Calculated properties

crystal	space group	case	method	remark	result
gallium(II) sulfide	P6$_3$/mmc	structure type β-GaS, tensile axis ∥ [0001], other σ$_{ij}$ = 0	r²SCAN+rVV10	the structure may change to another form before the highest stress	volumetric strain at a tensile strain of 4.4% 4.0 %; volumetric strain at a tensile strain of 5% 4.6 %; volumetric strain at a tensile strain of 5.6% 5.2 %; volumetric strain at a tensile strain of 6.2% 5.8 %; volumetric strain at a tensile strain of 6.7% 6.3 %; volumetric strain at a tensile strain of 7.5% 7.0 %
HF* → F* + H* on Al-terminated Al$_3$Ta(110) with 17.2 F/nm² preadsorbed	-	slab cell with a surface area of 1.4 nm²	rev-vdW-DF2	this method missed its lab check on clean surfaces' barriers; the surface itself rearranges; the layer rearranges into a lower form than its reference; the layer has a lower arrangement that the search missed; counts from the reactant's rearranged layer; the top may be too high, as its layer is in a higher form than the reactant's; may include a further rebuilding of the surface; the layer is metastable	activation energy from the adsorbed reactant 1.35 eV; reverse reaction barrier with respect to separately adsorbed products 2.35 eV